Computed values

crystal  symmetry  method  result
CdMgTe4Zn2  Pm  TASK  calculated widest gap near the Fermi level 2.344 eV; calculated gap between filled and empty levels 2.344 eV
Mo3Ta4  R-3m  r2SCAN meta-GGA  formation energy -0.2 eV per atom